First-principles data

We ran AM05 on rhombohedral LaGaO3 (R-3c) (+3.6% biaxial strain in the (0001) plane) and found that its strain energy is 31.99 meV/atom and its mean in-plane stress σ_∥ (positive = tensile) is 11.87 GPa.